[LAK + Landauer transport] fcc Ir Σ5 (210)[001] symmetric tilt grain boundary with Zn segregant, substitutional at Ir site, 1.21 solute atoms/nm² (remark: the same calculation in r2SCAN missed its lab check on pure metals' clean boundaries; may not be converged): specific resistance added to the clean boundary's = 0.126 fΩ m², specific resistance = 0.611 fΩ m², mean electron reflection probability = 55.2 %, Landauer conductance per area = 0.9042 ×10¹⁵ S/m²
[PBEsol + Landauer transport] fcc Cu Σ5 (210)[001] symmetric tilt grain boundary with F segregant, substitutional at Cu site, 7.0 solute atoms/nm² (remark: the same calculation in r2SCAN missed its lab check on pure metals' clean boundaries; the solute changed the boundary's structure): specific resistance added to the clean boundary's = 1.2 fΩ m², specific resistance = 1.34 fΩ m², mean electron reflection probability = 60.9 %, Landauer conductance per area = 0.4545 ×10¹⁵ S/m²
[PBEsol + Landauer transport] NiAl (CsCl structure) Σ3 (112)[1-10] STGB containing Zn substituted for Ni, segregant areal density 1.24 nm^-2 (remark: the same calculation in r2SCAN missed its lab check on pure metals' clean boundaries; may not be converged): specific resistance added to the clean boundary's = 0.018 fΩ m², specific resistance = 0.298 fΩ m², mean electron reflection probability = 23.9 %, Landauer conductance per area = 0.8002 ×10¹⁵ S/m²
[PBEsol + Landauer transport] W at the Σ9 (114)[1-10] symmetric tilt grain boundary in bcc Mo, substituting for Mo, 2.37 solute atoms per nm² (remark: the same calculation in r2SCAN missed its lab check on pure metals' clean boundaries; the solute hardly binds there; the solute's site lies off the boundary plane; may not be converged): specific resistance added to the clean boundary's = 0.018 fΩ m², specific resistance = 0.857 fΩ m², mean electron reflection probability = 52.1 %, Landauer conductance per area = 0.6075 ×10¹⁵ S/m²
[PBEsol + Landauer transport] L12 Al₃Sc Σ5 (210)[001] STGB containing Cu substituted for Al, segregant areal density 2.68 nm^-2 (remark: the same calculation in r2SCAN missed its lab check on pure metals' clean boundaries; may not be converged): specific resistance added to the clean boundary's = 0.62 fΩ m², specific resistance = 2.10 fΩ m², mean electron reflection probability = 54.9 %, Landauer conductance per area = 0.2613 ×10¹⁵ S/m²
[LAK + Landauer transport] B at a (10-12)[1-210] STGB in hcp Ru, interstitial solute, N/A = 5.84 nm⁻² (remark: the same calculation in r2SCAN missed its lab check on pure metals' clean boundaries; the solute changed the boundary's structure; may not be converged): specific resistance added to the clean boundary's = 0.019 fΩ m², specific resistance = 0.569 fΩ m², mean electron reflection probability = 49.9 %, Landauer conductance per area = 0.8764 ×10¹⁵ S/m²
[PBEsol + Landauer transport] Cl at the asymmetric 31° grain boundary (-5 -3 4)/(-3 2 1) in θ-CuAl2, lowest-energy structure located, 3.63 solutes per nm² (remark: the same calculation in r2SCAN missed its lab check on pure metals' clean boundaries; the solute changed the boundary's structure): specific resistance added to the clean boundary's = 0.588 fΩ m², specific resistance = 1.52 fΩ m², mean electron reflection probability (incident from the (-5 -3 4) grain) = 60.4 %, mean electron reflection probability (incident from the (-3 2 1) grain) = 59.2 %, Landauer conductance per area = 0.3936 ×10¹⁵ S/m²
[PBEsol + Landauer transport] interstitial C at the 104° (2 -3 5)/(-1 0 -1) asymmetric grain boundary in MnP-type NiSi, site at rank 76 of 147 in descending stability according to a machine-learned interatomic potential, solute atoms per area 0.79 nm⁻² (remark: the same calculation in r2SCAN missed its lab check on pure metals' clean boundaries; may depend on the cell's size; may not be converged): specific resistance added to the clean boundary's = 0.18 fΩ m², specific resistance = 2.03 fΩ m², mean electron reflection probability (incident from the (2 -3 5) grain) = 53.4 %, mean electron reflection probability (incident from the (-1 0 -1) grain) = 57.0 %, Landauer conductance per area = 0.2720 ×10¹⁵ S/m²
[PBEsol + Landauer transport] fcc Rh Σ3(112)[1-10] symmetric tilt GB with P solute, interstitial solute, N/A = 2.83 nm⁻² (remark: the same calculation in r2SCAN missed its lab check on pure metals' clean boundaries; may not be converged): specific resistance added to the clean boundary's = -0.023 fΩ m², specific resistance = 0.362 fΩ m², mean electron reflection probability = 45.4 %, Landauer conductance per area = 1.254 ×10¹⁵ S/m²
[PBEsol + Landauer transport] Mn substituting for Si at the Σ11 (113)[1-10] symmetric tilt grain boundary in fluorite CoSi2, 2.13 solute atoms per nm² (remark: the same calculation in r2SCAN missed its lab check on pure metals' clean boundaries; what a magnetic solute adds depends strongly on the functional; may not be converged): specific resistance added to the clean boundary's = -0.41 fΩ m², specific resistance = 1.46 fΩ m², mean electron reflection probability = 54.2 %, Landauer conductance per area = 0.3706 ×10¹⁵ S/m²
[LAK + Landauer transport] Cu substituting for Al at the Σ9 (221)[1-10] symmetric tilt grain boundary in CsCl-type RuAl, 3.75 solute atoms per nm² (remark: the same calculation in r2SCAN missed its lab check on pure metals' clean boundaries; may not be converged): specific resistance added to the clean boundary's = 0.367 fΩ m², specific resistance = 1.27 fΩ m², mean electron reflection probability = 63.6 %, Landauer conductance per area = 0.5017 ×10¹⁵ S/m²
[LAK + Landauer transport] Ni on the Ti sublattice at the (011) twin in C54 TiSi₂, 3.53 solute atoms per nm², with a the shortest axis and c the longest (remark: the same calculation in r2SCAN missed its lab check on pure metals' clean boundaries; may not be converged): specific resistance added to the clean boundary's = 1.43 fΩ m², specific resistance = 2.25 fΩ m², mean electron reflection probability = 58.0 %, Landauer conductance per area = 0.2584 ×10¹⁵ S/m²
[r2SCAN + Landauer transport] N at the asymmetric 60° grain boundary (-9 3 4)/(-5 -1 20) in C11b MoSi2, lowest arrangement found, 3.32 solute atoms per nm² (remark: this method missed its lab check on pure metals' clean boundaries; the solute changed the boundary's structure; sensitive to the cell, as the crystal has few channels): specific resistance added to the clean boundary's = 8.8 fΩ m², specific resistance = 29.8 fΩ m², mean electron reflection probability (incident from the (-9 3 4) grain) = 77.4 %, mean electron reflection probability (incident from the (-5 -1 20) grain) = 80.8 %, Landauer conductance per area = 0.02656 ×10¹⁵ S/m²